heterobilayer with HfS2 on top of polar CuInP2S6, √3×√3 on 1×1 cells, rotated by 30°, the polar layer strained to fit, the polar layer's dipole away from HfS2, which lies on its side without the Cu by rev-vdW-DF2 (remark: not checked against measurements) → E_VBM(HfS2) − E_VBM(polar layer) 0.062 eV, E_VBM(HfS2) − E_vac(below the polar layer) -6.068 eV, conduction band edge difference (HfS2 minus polar layer) -0.141 eV, conduction band edge Ec of HfS2 with respect to the vacuum level beneath the polar layer -4.894 eV
a-ZrO2/a-Al2O3 stack, interface 1 by r²SCAN (remark: one small model of the interface; the same calculation in HSE06 missed its lab check) → EV(a-ZrO2) − EV(a-Al2O3) -0.04 eV, ΔEC = EC(a-Al2O3) − EC(a-ZrO2) 0.41 eV
stack of pseudomorphic Si on Si0.75Ge0.25(001), interface 2 by HISS (remark: the same calculation in HSE06 missed its lab check) → valence band offset (VBM of Si0.75Ge0.25 less that of Si) 0.18 eV
In0.5Ga0.5As(001)/In0.5Al0.5As heterostructure with In0.5Al0.5As pseudomorphic to In0.5Ga0.5As, interface 2 by TASK (remark: the alloy is an ordered stand-in; the same calculation in HSE06 missed its lab check) → valence band offset (VBM of In0.5Ga0.5As less that of In0.5Al0.5As) 0.26 eV
stack of orthorhombic HfO2(100) on amorphous Al2O3, interface 1 by HSE06 (remark: one small model of the interface; this method missed its lab check) → valence band offset (VBM of orthorhombic HfO2 less that of amorphous Al2O3) -0.34 eV, conduction band offset (CBM of amorphous Al2O3 less that of orthorhombic HfO2) -0.25 eV
Si2N2O/Si(001) stack, interface 2 by r²SCAN (remark: one small model of the interface; the same calculation in HSE06 missed its lab check) → VBO (VBM of Si minus VBM of amorphous Si2N2O) 1.42 eV, CB offset for electrons in silicon at the barrier of amorphous Si2N2O, EC(a-Si2N2O) − EC(Si) 1.89 eV
a-Hf0.5Zr0.5O2/a-SiO2 stack, interface 2 by r²SCAN (remark: one small model of the interface; the same calculation in HSE06 missed its lab check) → EV(a-Hf0.5Zr0.5O2) − EV(a-SiO2) 0.40 eV, ΔEC = EC(a-SiO2) − EC(a-Hf0.5Zr0.5O2) 1.74 eV
Si3N4/Si(001) stack, interface 2 by HSE06 (remark: one small model of the interface; this method missed its lab check) → VBO (VBM of Si minus VBM of amorphous Si3N4) 1.43 eV, CB offset for electrons in silicon at the barrier of amorphous Si3N4, EC(a-Si3N4) − EC(Si) 1.88 eV
stack of SiO2 on 4H-SiC(1-100), interface 2 by HSE06 (remark: one small model of the interface; this method missed its lab check) → valence band offset (VBM of 4H-SiC less that of amorphous SiO2) 2.50 eV, conduction band offset (CBM of amorphous SiO2 less that of 4H-SiC) 1.84 eV
a stack of amorphous SiO2 on amorphous InGaZnO4 (model 2), interface 1 by r²SCAN (remark: one small model of the interface; the same calculation in HSE06 missed its lab check) → EV(a-InGaZnO4) − EV(a-SiO2) 1.45 eV, ΔEC = EC(a-SiO2) − EC(a-InGaZnO4) 3.40 eV
stack of amorphous HfO2 on monolayer WS2, interface 2 by HISS (remark: one small model of the interface; the same calculation in HSE06 missed its lab check) → valence band offset (VBM of monolayer WS2 less that of amorphous HfO2) 1.79 eV, conduction band offset (CBM of amorphous HfO2 less that of monolayer WS2) 2.42 eV
heterobilayer with GaS on top of polar CuInP2S6, √3×√3 on 1×1 cells, rotated by 30°, the polar layer strained to fit, the polar layer's dipole towards GaS, which lies on its side with the Cu by HSE06 on r²SCAN+rVV10 geometries (remark: not checked against measurements) → E_VBM(GaS) − E_VBM(polar layer) -0.155 eV, E_VBM(GaS) − E_vac(below the polar layer) -7.285 eV, conduction band edge difference (GaS minus polar layer) 0.269 eV, conduction band edge Ec of GaS with respect to the vacuum level beneath the polar layer -4.170 eV
stack of Al2O3 on Ga-terminated GaSb(001), interface 2, the lower cation-terminated (001) face of GaSb against Al2O3 by TASK (remark: one small model of the interface; the same calculation in HSE06 missed its lab check) → valence band edge of GaSb relative to that of amorphous Al2O3 3.51 eV, conduction band minimum of amorphous Al2O3 relative to the GaSb conduction band minimum 1.96 eV
a-HfO2/a-In2O3 stack, interface 2 by TASK (remark: one small model of the interface; the same calculation in HSE06 missed its lab check) → EV(a-In2O3) − EV(a-HfO2) 0.00 eV, ΔEC = EC(a-HfO2) − EC(a-In2O3) 3.30 eV
a stack of Al2O3 on GaN(0001), interface 2, the N face, (000-1), of GaN against Al2O3 by HSE06 (remark: one small model of the interface; this method missed its lab check) → valence band edge of GaN relative to that of amorphous Al2O3 1.44 eV, conduction band minimum of amorphous Al2O3 relative to the GaN conduction band minimum 0.79 eV
monolayer WSe2 on a polar monolayer of α-In2Se3-type Ga2Se3, 2×2 on √3×√3 cells, rotated by 30°, the polar layer strained to fit, the polar layer's dipole away from WSe2, which lies on its sixfold side by rev-vdW-DF2 (remark: not checked against measurements) → E_VBM(WSe2) − E_VBM(polar layer) 0.756 eV, E_VBM(WSe2) − E_vac(below the polar layer) -4.359 eV, conduction band edge difference (WSe2 minus polar layer) 1.341 eV, conduction band edge Ec of WSe2 with respect to the vacuum level beneath the polar layer -2.727 eV